compound; space group; system; theory; remark; result
gas-phase dissociation TiF4(SMe2) → TiF3(SMe2) + F; -; -; r2SCAN-D4//ωB97X-D3(BJ); not checked against measurements; ΔE_diss(0 K) 5.84 eV
bare Mo(110); -; "reaction MoO2Cl2 → MoO2Cl* + Cl* at a full inhibitor layer of 2,2,6,6-tetramethyl-3,5-heptanedione (enol) (bound by Hthd → C11H19O2* + ½ H2; 1.3 per nm²), 1.54 nm² cell, gas at 10 Pa"; transition-state theory on optB88-vdW//r2SCAN+rVV10; "not checked against measurements; an upper limit; with estimated vibrations"; lg of the reactive collision probability at the surface at 400 °C 0.0
O3 on NH2/NH-covered amorphous Si3N4 (4.3 and 4.3 per nm², respectively); -; coverage 0.86 per nm², reacted: split into O2 (unbound) and O (on Si), 1 O-O bond opened; rev-vdW-DF2//r2SCAN+rVV10; "not checked against measurements; one small patch, and a learned potential made the glass; the surface is metastable, as it has a lower form; other products may be lower"; reactive adsorption energy relative to the gas-phase molecule (negative = exothermic) -1.70 eV
near-interface regular Si-Si bond in Si4O5N2 on Si(001); -; 0.1 Å into the amorphous Si4O5N2 from interface 2, total charge +1, reaction: Si-H-Si → Si-Si + H on a nearby anion; HISS; "one path at one site in one model; an end point may not be fully relaxed; more than one step, with one saddle converged; the products have a lower arrangement; not checked against measurements"; activation energy for the reverse reaction, E_a,r 1.18 eV
the reaction CH3CH2OH* → CH2CH2OH* + H* on Ir(111); -; -; harmonic transition-state theory on rev-vdW-DF2; this method missed its lab check on barriers; "log10 k_f(200 °C) in s⁻¹ 6.4; log10 k_f(300 °C) in s⁻¹ 7.3; log10 k_f(400 °C) in s⁻¹ 8.0; log10 of the reverse reaction rate per site in s⁻¹ at unit coverages and 300 °C 5.7; log10 of the reactive uptake coefficient per gas-surface collision at T = 300 °C -2.8"
bare Ru(0001); -; reaction Ta(NtBu)(NMe2)3 → Ta(NtBu)(NMe2)2* + NMe2* (Ta(NtBu)(NMe2)3 = (tert-butylimido)tris(dimethylamido)tantalum), 1.01 nm² cell; optB88-vdW//r2SCAN+rVV10; not checked against measurements; reaction energy from the separated reactants to the adsorbed products -3.65 eV
amorphous indium gallium zinc oxide with an atomic ratio of In:Ga:Zn = 1:3:6; -; "Zn atom (neighbours O at 2.01, 2.04, 2.05 and 2.33 Å; H at 1.64 Å; nearest metal Zn at 2.67 Å; 1.64 Å from the defect) at interstitial H (charge -1; as H on metal; nearest metals Zn at 1.6 Å, Zn at 1.7 Å, Zn at 2.7 Å, Zn at 3.0 Å and Zn at 3.0 Å)"; HSE06 ΔSCF on r2SCAN geometries; "not checked against measurements; a learned potential made the glass; usually not the lowest form at this charge; without the cell's charged background, about 0.2 eV higher per unit of positive charge"; ΔBE(Zn 2p) relative to the Zn mean in the defect-free film 0.37 eV
SiCl3I(a) → SiCl2I(a) + Cl(a) on the Si-terminated (10-12) face of TaSi2; -; -; harmonic transition-state theory on RPBE//rev-vdW-DF2; the reactant is unbound in this method, so this means little; "log10 k_f(200 °C) in s⁻¹ 5.1; log10 k_f(300 °C) in s⁻¹ 6.4; log10 k_f(400 °C) in s⁻¹ 7.3"
non-crystalline In-Ga oxide of metal composition In:Ga = 3:1; -; "O atom (of a hydroxyl; neighbours In at 2.15 Å (which has 6 O), In at 2.19 Å (5 O); H at 0.972 Å; 0.97 Å from the defect) at interstitial H (charge -1; as a hydroxyl; nearest metals In at 2.6 Å, In at 2.6 Å, In at 3.2 Å, Ga at 3.2 Å and In at 3.3 Å)"; LAK ΔSCF on r2SCAN geometries; "a learned potential made the glass; it may ionize in a larger cell; metals trap two of the electrons, and in HSE06 such forms are almost never as stable as charge +1; without the cell's charged background, about 0.2 eV higher per unit of positive charge"; ΔBE(O 1s) relative to the O mean in the defect-free film 1.03 eV
Si-substituted HfO2 (monoclinic, P21/c) with a Si cation fraction of 3.12%; -; unstressed, disorder represented by a single Hf31SiO64 quasirandom cell; HSE; not checked against measurements; mean optical dielectric constant 4.23
the aqueous cleavage of the Si-O bond of Si(OSiH3)(OH)F-OSiH3 (a cluster model of SiO2) by HF; -; 3 further explicit waters, etchant at 1 mol/L, associative path; DLPNO-CCSD(T)/CBS//B3LYP-D4 plus ωB97M-V/SMD solvation; this method missed its lab check; "effective activation Gibbs energy at 25 °C (maximum rise above the lowest preceding minimum, reactants included) 57.7 kJ/mol; log10 of the reaction rate per bond in 1/s from the Eyring equation at 25 °C with 1 M etchant 2.7"
a-InGaZnO4 at a low density of 5.53 g/cm³; -; O atom (bonded to 1 In, 1 Ga and 1 Zn at 1.81 to 2.13 Å), pristine, quenched model 4; r²SCAN; "such values missed their lab check; a learned potential made the glass; the sign means little, as η is near 1"; "nuclear quadrupole coupling constant C_Q of ¹⁷O 2.56 MHz; quadrupolar asymmetry 0.91"
N on O's site in amorphous In-Ga oxide (In:Ga = 1:1); -; at an O site originally bonded to Ga at 1.83 Å, In at 2.11 Å, In at 2.16 Å, Fermi level at the conduction band minimum, against ½N2 and ½O2; HISS; "a learned potential made the glass; not checked against measurements, and a related check on crystals missed; one site in one model"; "defect formation energy E^f[X^q] for q = +1 5.97 eV; defect formation energy E^f[X^q] for q = -1 3.67 eV"
a parallel bilayer of HfS2 on GaS in AbbA AbC stacking; -; sites lettered from the bottom, anions in capitals, strained to a common lattice; HSE06-D3(BJ) on r2SCAN+rVV10 geometries; "not checked against measurements; sensitive to the layer spacing, which this method didn't relax"; E − E(AbbA BcA) 98.43 meV per unit cell
gaseous RhH(chd)⁺; -; rearranged, cation of: (1,3-cyclohexadiene)hydridorhodium; ωB97M-V//ωB97X-D3(BJ); -; spin degeneracy of the electronic ground state 2
ZrSi; Cmcm; Si_Zr-V_Zr pair; RPBE; the same calculation in r2SCAN missed its lab check on diffusion in compounds; E_f,eff (300 °C, stoichiometric composition) 4.81 eV
bare molybdenum(110) versus amorphous SiO2, OH coverage 4.1 nm⁻²; -; "initial uptake of Mo(C6H6)2 after the inhibitor (dimethylamino)trimethylsilane (100 Pa; a layer with a one-molecule gap in each cell wherever it stays), p_precursor = 10 Pa"; transition-state theory on rev-vdW-DF2//r2SCAN+rVV10 (no better than guessing on published processes); "this method missed its lab check on sticking probabilities; first steps on ideal surfaces, not a film's selectivity; one patch of a glass that a learned potential made; the limits are for a further step that takes 1 s or no time; the slab has a lower form; this approach missed its lab check on selectivity; uptake on Mo(110) may be too high; uptake on SiO2 is rough"; "lower bound on the orders of magnitude by which uptake is faster on Mo(110) than on SiO2 at 250 °C 19.5; upper limit of log10(R_Mo(110)/R_SiO2) for uptake at 250 °C 20.7"
organosilicate glass (SiCOH) with two methyl groups to three Si (modelled as Si27C18O45H54); -; one NO molecule, at one cell's lowest site, centred 2.71 Å from the nearest atom of the undisturbed glass, closest contact O to H 2.61 Å; rev-vdW-DF2 on r2SCAN+rVV10 geometries; "not checked against measurements; the glass is a bond-switching model; the search can miss sites where the gas takes an electron or reacts"; incorporation energy E_inc (free-gas reference, negative means bound) -0.26 eV
amorphous Al2O3 with 7.2 OH per nm²; -; "reaction O-[C3H9Si]* + WCl5 → O-WCl4* + [C3H9Si]Cl at a full inhibitor layer of (dimethylamino)trimethylsilane (bound by SiMe3(NMe2) + H* → SiC3H9* + C2H7N; 2.7 per nm²), less one molecule per cell,, 1.11 nm² cell"; optB88-vdW//r2SCAN+rVV10; "not checked against measurements; one patch of a glass that a learned potential made; the slab has a lower form"; "apparent barrier (transition state vs. separated reactants) -0.17 eV; energy barrier with respect to the adsorbed state 1.52 eV; reaction energy from the separated reactants to the adsorbed products -1.76 eV; overall energy change of reaction from isolated reactants to isolated products -1.15 eV"
wurtzite GaN co-doped with Li (2.08% of cation sites) and Zr (4.17% of cation sites); -; unstressed, disorder represented by a single Ga45Zr2LiN48 quasirandom cell; r²SCAN; not checked against measurements; "static dielectric constant perpendicular to c at fixed strain 10.00; c-axis static dielectric constant, strain-clamped 11.35"
gas-phase ion-pair formation e⁻ + SnF4(py) → SnF3(py)⁺ + F⁻ + e⁻; -; py: pyridine; PBE0-D3(BJ)//ωB97X-D3(BJ); not checked against measurements; reaction threshold energy from thermochemistry at 0 K 8.43 eV
non-crystalline In-Zn oxide of metal composition In:Zn = 1:1; -; "In atom (neighbours O at 2.11, 2.12, 2.15, 2.19, 2.24 and 2.36 Å; nearest metal In at 3.12 Å; 2.94 Å from the defect) at interstitial H (charge +1; as a hydroxyl; nearest metals Zn at 2.5 Å, Zn at 2.5 Å, In at 2.8 Å, In at 2.9 Å and In at 3.1 Å)"; HSE06 on r2SCAN geometries; "such values missed their lab check, which had only other elements; a learned potential made the glass"; "nuclear quadrupole interaction constant C_Q(¹¹⁵In) 69 MHz; quadrupolar asymmetry 0.49"
Sr3In4Pb; Cmcm; r2SCAN-relaxed structure, a < b < c; HSE06 + Boltzmann transport with a constant mean free path; not checked against measurements; "orbital MR (B ⊥ I, Bλ = 100 T nm, three-axis average) 3.7 %; orbital MR (B ⊥ I, Bλ = 1000 T nm, three-axis average) 110 %; longitudinal orbital magnetoresistance Δρ/ρ at Bℓ = 100 T nm, averaged over three axes 1.0 %; longitudinal orbital magnetoresistance Δρ/ρ at Bℓ = 1000 T nm, averaged over three axes 13 %"
SiMe2Cl2 adsorbed on hydroxylated anatase TiO2(001), with 4.7 terminal OH per nm²; -; intact molecule, surface coverage 0.78 nm^-2; r2SCAN+rVV10; the real surface's reconstruction is left out; "min. d(Cl–Ti), adsorbate Cl to surface Ti 2.48 Å; min. d(Si–O), adsorbate Si to surface O 1.68 Å; shortest donor-H-to-acceptor distance in O-H···Cl hydrogen bonds from the surface 2.25 Å; maximum adsorption-induced Si–Cl bond length change 0.306 Å; maximum adsorption-induced Si–C bond length change 0.013 Å"
2H-WSe2; -; lanthanum atom occupying a tungsten lattice site (LaW); r2SCAN+rVV10 with HSE06 band edges; "the carriers may be the host's own; not converged with the cell's size; less sure for a partly filled d or f shell; this method missed its lab check"; "(0/−) CTL above the VBM 0.46 eV; (0/−) CTL below the CBM 1.04 eV; (−/2−) CTL above the VBM 0.86 eV; (−/2−) CTL below the CBM 0.64 eV"
isolated neutral F–Fe diatomic system; -; most stable electronic state found within the spin-unrestricted approach; scalar-relativistic r2SCAN; -; expectation value of S² at a separation of 1.5 Å 4.06
Cu(100) with 1.0 Br/nm² on the terrace; -; etch step *CuBr + *Br → CuBr2(g) (the Cu is an adatom, and takes Br from the terrace), 1.01 nm² surface cell; transition-state theory on r2SCAN+rVV10; "not checked against measurements; a higher saddle may lie on the way; the products lie above the transition state"; "log10 k for crossing the barrier at 25 °C (k in s⁻¹) 9.5; log10 k for crossing the barrier at 250 °C (k in s⁻¹) 10.7; log10 k for crossing the barrier at 600 °C (k in s⁻¹) 11.4"
otherwise H-terminated Si(001)-2×1; -; band of the Ge-Si stretch of SiH3 bonded to Ge (one mode per cell) at the reacting site after the step SiH3CH3(g) → SiH3* + CH3* (at neighbouring atoms of two dimers in one row (bare Ge and bare Ge)), cell area 2.4 nm²; rev-vdW-DF2; the product may have lower forms; mean internuclear distance r of the bonds taking part in the stretch 2.390 Å
P21/c monoclinic phase of ZrO2 with Sm dopants at 18.8% of cation sites and charge-neutralizing O vacancies at 4.69% of sites; -; unstressed, disorder represented by a single Zr26Sm6O61 quasirandom cell; r²SCAN; not checked against measurements; "shortest axis of the pseudocubic unit cell 5.245 Å; intermediate pseudocubic lattice parameter 5.263 Å; largest pseudocubic lattice parameter 5.384 Å"
Al; Fm-3m; Mg solute substituting for Al at the 60° dislocation with Burgers vector 1/2⟨110⟩, b = 1/2⟨110⟩, line direction ⟨110⟩, slip plane (111), defect spacing of 8.5 Å along the line; GGA-PBEsol; -; "shortest interatomic distance to Mg in the bulk crystal 2.86 Å; net charge on the magnesium atom from Löwdin population analysis, in the bulk 1.49 e"
bilayer of α-In2Se3-type Ga2S3 (fourfold side down) sliding from AbBcA BcCaB to AbBcA CaAbC stacking; -; stacking listed bottom to top, anions in uppercase; rev-vdW-DF2; "not checked against measurements; sensitive to the choice of valence shells"; "interlayer binding energy (in AbBcA BcCaB stacking) 16.73 meV/Å²; peak interlayer shear stress (out of AbBcA BcCaB stacking) 356 MPa"
amorphous In-Ga-Zn oxide (In:Ga:Zn = 3:1:2); -; "In atom (with a share of the trapped electrons; neighbours O at 2.05, 2.18, 2.23 and 2.25 Å; nearest metal In at 2.88 Å; 5.35 Å from the defect) at interstitial H (charge -1; as a hydroxyl; nearest metals Zn at 2.3 Å, Zn at 2.5 Å, In at 2.8 Å, In at 2.8 Å and Zn at 2.9 Å)"; HSE06 ΔSCF on r2SCAN geometries; "not checked against measurements; a learned potential made the glass; it may ionize in a larger cell; metals trap two of the electrons, and in HSE06 such forms are almost never as stable as charge +1; without the cell's charged background, about 0.2 eV higher per unit of positive charge"; ΔBE(In 3d) relative to the In mean in the defect-free film -0.85 eV